DFT results

crystal & symmetry & case & theory & remark & result \\
\hline
tetragonal Al$_{4}$Cu & I4/mmm & - & DFT (r2SCAN) & doubtful & intraband plasma frequency ω$_{p}$ (E ∥ c) 8.178 eV; product of resistivity and electron mean free path along the c direction 8.769 10⁻¹⁶ Ω m² \\
trigonal NbTiB & P3m1 & in the TiNbC lattice & DFT-PBEsol & doubtful & intraband plasma frequency ω$_{p}$ (E ∥ c) 2.357 eV \\
AlB2-type TiB2 & P6/mmm & +2% biaxial strain in the (0001) plane & DFT (r2SCAN) & doubtful & intraband plasma frequency ω$_{p}$ (E ∥ c) 3.273 eV \\
tetragonal Cu$_{2}$TaTi & P4/mmm & in the TiTaRu$_{2}$ lattice & DFT-PBEsol & - & intraband plasma frequency ω$_{p}$ (E ∥ c) 3.445 eV; orientation-averaged ρλ product 11.10 10⁻¹⁶ Ω m²; basal-plane resistivity scaling figure of merit (ρ$_{0λ}$) 10.12 10⁻¹⁶ Ω m²; product of resistivity and electron mean free path along the c direction 13.75 10⁻¹⁶ Ω m² \\
tetragonal CuPt & I4$_{1}$/amd & - & DFT (r2SCAN) & doubtful & intraband plasma frequency ω$_{p}$ (E ∥ c) 4.552 eV \\
tetragonal MoVC & I$\bar{4}$m2 & - & DFT (r2SCAN) & doubtful & intraband plasma frequency ω$_{p}$ (E ∥ c) 2.070 eV \\